Simulation summary

We ran MACE-MPA-0 (machine-learned potential) on Ta3Nb5 (P4/mmm) (remark: without LO-TO splitting) and found that its highest-frequency Γ mode without LO–TO splitting is 201 1/cm.